Simulation summary

When a surface W atom (bonded to 10 W, and to C of the adsorbate; 0.1 Å above the adsorbate-free surface's top heavy atom; one of 4 alike) beside reacted tricarbonyl(1,3-cyclohexadiene)ruthenium (split into C8H8O2Ru (on W) and CO (on W)) on bare W(110) slab (adsorbate coverage of 0.88 per nm²) is calculated with PBEsol ΔSCF on r²SCAN+rVV10 geometries (remark: its lab check passed, but had no case like this; other products may be lower), the core-level W 4f7/2 binding energy (from the Fermi level, calibrated to one measured line) is 31.20 eV and the core-level W 4f7/2 binding-energy shift (relative to the substrate's own line) is -0.20 eV.